When triclinic P4RuSi4 (No. 1) is calculated with DFT-PBEsol, the volume is 16.6 Å³ per atom. We ran r²SCAN+rVV10 on orthorhombic Zr-Mn-Co-Sn compound Zr2MnCo6Sn3 (No. 71) and found that its volume is 14.5 Å³ per atom.